First-principles data

## Mn occupying Ni sites at the coincidence-lattice interface of NiAl(110) against Ta-terminated TaN(0001) (WC structure), solute coverage 1 atom per 1.51 nm², 13:20 coincidence cell, 16.1° rotation, TaN strained 1.5% and -0.6%
r2SCAN results
remark: not checked against measurements; an idealized interface, with no sites tried inside the TaN; the host has moments that may be an artifact; the conductor would break within itself first
E_FS^seg, bulk NiAl substitutional site to NiAl fracture surface (negative if bound): -0.63 eV